Computed values

[scalar-relativistic ωB97M-V] isolated neutral Tc–Sn atom pair, different orbitals for different spins, lowest state found (remark: unlike r2SCAN's): net number of unpaired spins (1.5 Å apart) = 1, net number of unpaired spins (1.6 Å apart) = 1
[ωB97M-V/SMD//B3LYP-D4] Si–Ge hydrolysis (cluster: SiHF₂-GeH₃, model for: SiGe, reagent and solvent: water), +3 explicit H2O, pure H2O, associative (remark: this method missed its lab check): Gibbs energy of the reactant complex relative to the separated reactants (25 °C) = 20.4 kJ/mol, Gibbs energy of the first transition state relative to the separated reactants (Si-O forms and 2 H transfers, 25 °C) = 49.3 kJ/mol, Gibbs energy of the intermediate relative to the separated reactants (adduct, 25 °C) = 26.7 kJ/mol, Gibbs energy of the second transition state relative to the separated reactants (Si-Ge breaks and 2 H transfers, 25 °C) = 63.1 kJ/mol, Gibbs energy of the product complex relative to the separated reactants (25 °C) = -89.6 kJ/mol